Compound; Symmetry; Case; Functional; Remark; Result
ScPtGe; Pnma, orthorhombic; neutral Pt antisite on the Ge site, 24-atom supercell; r²SCAN+SOC; -; electronic density of states near the Fermi level (within about 0.4 eV) 0.450 states/eV per atom
SnGe4SSe4; Cm, monoclinic; neutral O in an interstitial position, 30-atom supercell, referenced to the pure elements; SevenNet-0 (machine-learned potential); doubtful: it relaxed to a cell whose proportions differ from the given one's by over 8%; energy of formation -1.46 eV
Mg2Zn6S7Se; P3m1, trigonal; -; hybrid DFT (HSE06); -; "calculated maximum gap around the Fermi energy 2.764 eV; calculated energy of the lowest unoccupied state relative to the highest occupied state 2.764 eV"
Ti2Mn2Ir2ZnAl; P-4m2, tetragonal; neutral Ti vacancy defect (site 2 of 2), 32-atom supercell; DFT (r2SCAN); -; "electronic density of states near the Fermi level (within about 0.4 eV) 0.554 states/eV per atom; near-E_F spin polarization 8.00 %; net spin magnetic moment per cell 31.66 μ_B; largest atomic spin magnetic moment 4.011 μ_B"
K2SBr3Cl3; Fmm2, orthorhombic; -; TPSS; doubtful: it includes the strain energy of another functional's geometry; ΔH_mix relative to K2SCl6 (Fm-3m) and K2SBr6 (Fm-3m) 4.404 meV atom⁻¹
Ag2HgSiS4; Pmn21, orthorhombic; In dopant on a Hg site, on 1 of 4 sublattice sites; r²SCAN+rVV10+SOC; doubtful: it includes the strain energy of another functional's geometry; substitution energy E_sub -0.03 eV
V3WCo4Ge4; Pm, monoclinic; -; DFT (r2SCAN); -; "crystal density 9.397 g/cm^3; mean nearest-neighbour (NN) spacing 2.376 angstrom; unit-cell parameter a 6.061 angstrom; unit-cell edge length b 3.625 angstrom; unit-cell parameter c 6.940 angstrom; conventional unit cell angle β 90.11 °"
(100)-oriented Ti5Au2Al surface; I4/mmm, tetragonal; film thickness 6.0 Å; DFT (PBEsol); -; electronic density of states near the Fermi level (within about 0.2 eV) 1.362 states/eV per atom
rock-salt CrN; Fm-3m; -; DFT (LDA); not the ground state; net spin moment 0.75 μB per atom
Sc6AsSe5; C2/m; -; PET-OMat-S (machine-learned potential); -; atomic volume 20.7 Å³/atom
(110)-oriented rock-salt RaO surface; -; film thickness 22.1 Å; TPSS; -; electron affinity χ 1.10 eV
Pb3Hf2SnO9; P3m1, trigonal; neutral Hf vacancy defect (site 1 of 2), 30-atom supercell; PBEsol+SOC; doubtful: the moment doesn't fit the electron count, so bands are partly filled on this k-mesh; "net spin magnetic moment per cell 2.875 μ_B; largest atomic spin magnetic moment 0.817 μ_B; max. abs. orbital moment on a single atom 0.004 μ_B"
MgZnCdSe2Te; Cmc21, orthorhombic; -; DFT (r2SCAN); -; "crystal density 4.849 g/cm^3; mean nearest-neighbour (NN) spacing 2.559 angstrom; unit-cell parameter a 4.292 angstrom; unit-cell edge length b 22.15 angstrom; unit-cell parameter c 7.026 angstrom; Zn–neighbour distance averaged over the 4 closest atoms 2.592 angstrom"
TiIrGe; Pnma, orthorhombic; -; r²SCAN+rVV10; -; electronic density of states near the Fermi level (within about 0.4 eV) 0.635 states/eV per atom
BiSeO; I4/mmm, tetragonal; S dopant on a Se site, on 1 of 10 sublattice sites; hybrid DFT (HSE06); -; "calculated maximum gap around the Fermi energy 1.083 eV; calculated energy of the lowest unoccupied state relative to the highest occupied state 1.083 eV"
GeSi7; P-4m2, tetragonal; P dopant on a Si site (site 3 of 8), P doping level: 3.57%; DFT (r2SCAN); -; "unit-cell parameter a 3.857 angstrom; unit-cell parameter c 21.82 angstrom; mean dopant–neighbour distance over the 4 closest atoms 2.344 angstrom; relative change in volume per atom -0.794 %"
U2CrN3; Immm, orthorhombic; -; DFT (r2SCAN); doubtful; "electronic density of states near the Fermi level (within about 0.2 eV) 0.738 states/eV per atom; near-E_F spin polarization 42.45 %; largest atomic spin magnetic moment 1.750 μ_B"
Ir8Cu; I4/mmm; -; r²SCAN+SOC; -; electronic density of states near the Fermi level (within about 0.2 eV) 1.056 states/eV per atom
Ag2CuAl4; R3m; -; SOGGA; -; electronic density of states near the Fermi level (within about 0.4 eV) 0.341 states/eV per atom
Ag6SiSO8; I41/amd; -; hybrid DFT (HSE06); -; calculated energy of the lowest unoccupied state relative to the highest occupied state 0.989 eV
Tl2LiAgI2Cl2; Pmm2, orthorhombic; -; vdW-DF-C09; -; electron effective mass 0.93 m₀
Ta3Nb4Fe; P4/mmm, tetragonal; neutral Fe vacancy defect, 32-atom supercell, referenced to the pure elements; PET-OMat-S (machine-learned potential); -; energy of formation 1.90 eV
(11-20)-oriented CaPdAgZn surface; R3m, rhombohedral; film thickness 8.8 Å; DFT (LDA); doubtful: it includes the strain energy of another functional's geometry; surface energy per unit area 1.12 J m-2
Co3NiCu3; Imm2; -; BEEF-vdW; -; "electronic density of states near the Fermi level (within about 0.2 eV) 0.826 states/eV per atom; near-E_F spin polarization -60.57 %; largest atomic spin magnetic moment 1.672 μ_B"
(100)-oriented FrCuO surface; Cmcm, orthorhombic; film thickness 15.2 Å; DFT (PBEsol); -; electron affinity χ 1.81 eV
(010)-oriented Cs4RhO4 surface; C2/m, monoclinic; film thickness 13.2 Å; r²SCAN+D3(BJ)-ATM; -; calculated energy band gap 0.78 eV
Pd3Au4Cu; C2/m, monoclinic; -; PET-MAD-S 1.6 (machine-learned potential); -; formation enthalpy -0.08 eV/atom
Na2Li2HfO4; P-1, triclinic; -; MACE-MPA-0 (machine-learned potential); -; atomic volume 12.4 Å³/atom
UPd2S4; C2/c, monoclinic; neutral Pd vacancy defect, 28-atom supercell; DFT (PBEsol); -; "net spin magnetic moment per cell 6.001 μ_B; largest atomic spin magnetic moment 1.635 μ_B"
(001)-oriented Ir8Pd surface; I4/mmm, tetragonal; film thickness 7.7 Å; DFT (r2SCAN); -; surface energy per unit area 2.97 J m-2
CaMg5Cu2; Immm; -; DFT (r2SCAN); -; atomic volume 21.5 Å³/atom
V6Ni3Pt; Amm2; -; DFT (PBEsol); -; formation enthalpy -0.24 eV/atom